When AlBO3 (Pna21) is calculated with r2SCAN, the density is 3.70 g/cc, the formation energy ΔE<sub>cp</sub> relative to the most competing phases is 54 meV per atom and the E<sub>coh</sub> is 6.57 eV per atom.

When Cl2 Pd3 S3 Se1 (#8) is calculated with r2SCAN+rVV10, the net spin moment is 0.00 μ_B/atom.

We ran r2SCAN on Co1 Mn1 (#221) and found that its enthalpy of formation is -0.12 eV per atom.

When B2 Co1 Mo2 (#127) is calculated with r2SCAN, the net spin moment is 0.25 μ_B/atom.

When B4 Mn1 V1 (#191) is calculated with r2SCAN, the largest local moment is 3.03 μB, the net magnetization is 0.00 T, the abs(P(E<sub>F</sub>)) is 0.0 % and the ferromagnetic stabilization energy relative to the lowest competing magnetic order is -51.6 meV per magnetic atom.

When Hf1 N2 Sr1 (#129) is calculated with r2SCAN, the enthalpy of formation is -1.62 eV per atom.

When CsBi2CuSe4 (Cmc21) is calculated with PBE, the enthalpy of formation is -0.54 eV per atom.

When B1 S1 Ta1 (#166) is calculated with r2SCAN+rVV10, the enthalpy of formation is -1.04 eV per atom.

When Cl2 Y1 (#139) is calculated with PBE, the volume is 27.0 A^3/atom.

When BaMnSb2 (I4/mmm) is calculated with r2SCAN+rVV10, the enthalpy of formation is -0.81 eV per atom.

When F2 P4 Sn1 (#6) is calculated with optB86b-vdW, the enthalpy of formation is -0.94 eV per atom.

We ran PBE on Cs5CuSe3 (P63/mmc) and found that its enthalpy of formation is -0.97 eV per atom.

We ran r2SCAN+rVV10 on Cl3 O1 U1 (#63) and found that its net spin moment is 0.00 μ_B/atom.

When Ba4 Fe4 O9 (#65) is calculated with r2SCAN+U, the volume is 15.2 A^3/atom.

We ran r2SCAN fit to orders, mean field on MnCN2 (R-3m) (transition: Néel) and found that its mean-field T_N from exchange constants fitted to magnetic orderings is 141 K.

We ran r2SCAN on B1 F5 Sr1 (#4) and found that its density is 3.00 g/cc and its E<sub>coh</sub> is 5.38 eV per atom.